Calculated properties

## Cd$_{5}$Rh$_{8}$Sn$_{3}$ (space group Pm$\bar{3}$m, #221)
r2SCAN meta-GGA results
net magnetization: 0.00 Bohr magnetons per atom

## Dy$_{2}$InPt$_{2}$ (space group P4/mbm, #127)
DFT (PBE) results
remark: 4f moments left out
net magnetization: 0.00 Bohr magnetons per atom

## Br$_{2}$FFe$_{2}$O (space group P$\bar{1}$, #2)
r2SCAN+rVV10 results
net magnetization: 0.00 Bohr magnetons per atom

## Fe$_{2}$La$_{3}$Mn$_{2}$Si$_{4}$ (space group I$\bar{4}$m2, #119)
r2SCAN meta-GGA results
net magnetization: 0.24 Bohr magnetons per atom

## As$_{3}$NaZn$_{4}$ (space group R$\bar{3}$m, #166)
r2SCAN meta-GGA results
net magnetization: 0.00 Bohr magnetons per atom

## Ge$_{7}$Li$_{4}$O$_{16}$ (space group R$\bar{3}$m, #166)
r2SCAN meta-GGA results
net magnetization: 0.00 Bohr magnetons per atom

## CuFeS$_{2}$ (space group I$\bar{4}$2d, #122)
r2SCAN+rVV10 results
net magnetization: 0.00 Bohr magnetons per atom

## AuF$_{3}$Xe (space group Cm, #8)
r2SCAN+D4 results
net magnetization: 0.00 Bohr magnetons per atom

## FHOZn (space group P2$_{1}$, #4)
r2SCAN meta-GGA results
net magnetization: 0.00 Bohr magnetons per atom

## Ac2Ni2O5 (space group Pbam)
r2SCAN+U results
net magnetization: 0.00 Bohr magnetons per atom

## CoRhSi$_{2}$ (space group P2$_{1}$, #4)
r2SCAN meta-GGA results
net magnetization: 0.00 Bohr magnetons per atom

## Cu$_{4}$Ga (space group I4/m, #87)
r2SCAN meta-GGA results
net magnetization: 0.00 Bohr magnetons per atom